Simulation summary

Mg2PdH4 (No. 139) by SOGGA11 -> formation energy per atom -0.1 eV atom⁻¹
Pb2BiI (No. 166) by r2SCAN meta-GGA -> K_0 31 GPa
Cu5Zn4Pb (P4/mmm) by HSE06 hybrid DFT (remark: doubtful: it includes the strain energy of another functional's geometry) -> formation energy per atom 0.0 eV atom⁻¹
Ge4SiC5 (No. 8) by MACE-MPA-0 (machine-learned potential) -> formation energy per atom 0.5 eV atom⁻¹
BaSrSbI (No. 160) by r2SCAN meta-GGA -> hole effective mass (harmonic mean over directions) 0.680 mₑ, polycrystalline shear modulus in the Voigt-Reuss-Hill approximation 13.18 GPa, polycrystalline Young's modulus (Hill) 33.12 GPa, single-crystal elastic constant C11 44.23 GPa, single-crystal elastic constant C12 14.46 GPa
GdNiO2 (P4/mmm) by r2SCAN meta-GGA -> formation energy per atom -2.4 eV atom⁻¹
La2GeBr2 (R-3m) by optB88-vdW (remark: doubtful: the gap is so narrow that the bands may be inverted) -> hole effective mass (harmonic mean over directions) 0.679 mₑ
CaCu2Al (P63/mmc) by PET-OMAD-S (machine-learned potential) -> lowest optical phonon frequency at Γ (imaginary shown as negative) 52.97 cm⁻¹
InTe2 (No. 194) by DFT-LDA -> near-Fermi-level density of states (DOS, window half-width ≈ 0.2 eV) 0.669 states/eV per atom
Na2LiWO3Br3 (R3) by HSE06 hybrid DFT -> calculated band gap E_g 4.0 eV
W3ZrS7Te (P3m1), at 1 GPa by GFN1-xTB (tight binding) (remark: doubtful: it relaxed to a cell whose proportions differ from the given one's by over 8%) -> V/N 18 Å³ per atom
RbMgAs (No. 129) by r2SCAN meta-GGA -> V/N 29 Å³ per atom
Nb4FeIr3 (No. 139) by DFT (PBEsol) -> V/N 15 Å³ per atom
Ni3Cu2 (No. 166) by PBEsol+DMFT -> largest lasting magnetic moment of any d shell in the paramagnetic regime 0.322 μB, instantaneous d-shell moment (maximum over sites) 1.033 μB, quasiparticle mass renormalization 2.168
Ta2NbN3 (P-6), -1.5% biaxial strain in the (0001) plane by LAK -> near-Fermi-level density of states (DOS, window half-width ≈ 0.2 eV) 0.082 states/eV per atom
YZrCo2 (No. 123) by DFT-LDA (remark: doubtful) -> magnetization M 0.0 Bohr magnetons per atom